Within r²SCAN, the (110) surface of La2Si [I4/mmm] is found to have a work function of 2.97 eV. the cubic Li2IrAl(110) surface [F-43m] was studied in r²SCAN, where its work function equals 3.83 eV. The (101) surface of Pb5Bi4 [C2/m] was studied in r²SCAN+rVV10, where its work function equals 3.89 eV. the trigonal Hf6ON2(0001) surface [P-31m] was studied in r²SCAN+rVV10, where its work function equals 4.52 eV. Within r²SCAN, the (0001) surface of ScPtP [P-6m2] is found to have a work function of 2.14 eV. In experiments on YSi2 (phase not stated), the work function is 3.26 eV. the ThSi2-type yttrium disilicide(103) surface [I41/amd] was studied in r²SCAN, where its work function equals 4.31 eV. Within r²SCAN+rVV10, the orthorhombic Sr3Ni2Ga9(011) surface [Immm] (spin-unpolarized) is found to have a work function of 3.81 eV. Within r²SCAN+rVV10, the monoclinic ScInS3(100) surface [C2/m] is found to have a work function of 5.69 eV. the tetragonal FeCuAl(103) surface [P4/nmm] was studied in r²SCAN, where its work function equals 4.75 eV. the tetragonal Hf2ZrGe2(301) surface [P4/mbm] was studied in r²SCAN, where its work function equals 3.93 eV. the orthorhombic GdMg2Au(010) surface [Cmcm] was studied in r²SCAN, where its work function equals 2.90 eV. Within r²SCAN, the rhombohedral Hf2Rh3In2(11-20) surface [R3m] is found to have a work function of 4.25 eV. Within r²SCAN, the orthorhombic GdMoB4(110) surface [Pbam] is found to have a work function of 3.54 eV. Within r²SCAN, the tetragonal TbZn2Ga2(110) surface [I4/mmm] is found to have a work function of 4.22 eV. the rhombohedral La2N(10-17) surface [R-3m] was studied in r²SCAN, where its work function equals 2.44 eV. Within r²SCAN, the (310) surface of Fe8Co2Ga [C2/m] is found to have a work function of 4.06 eV. the orthorhombic Ti2B3(010) surface [Cmcm] was studied in r²SCAN, where its work function equals 3.77 eV. the tetragonal HfGa2(118) surface [I41/amd] was studied in r²SCAN, where its work function equals 4.23 eV. Within r²SCAN, the trigonal Zr8O2N(0001) surface [P-3m1] is found to have a work function of 3.87 eV. As measured, Ni2Si (Pnma) has a work function of 4.94 eV. Within r²SCAN, the (013) surface of Ni2Si [Pnma] (no spin) is found to have a work function of 5.10 eV. the trigonal Gd2AsI2(0001) surface [P-3m1] was studied in r²SCAN+rVV10, where its work function equals 3.95 eV. the tetragonal IrZn4(110) surface [I4/m] was studied in r²SCAN, where its work function equals 3.66 eV. Within RPBE, the monoclinic PdGeSb(10-1) surface [P21/c] is found to have a work function of 4.48 eV. Within r²SCAN, the (111) surface of Zr2TcRu [Fm-3m] is found to have a work function of 3.75 eV.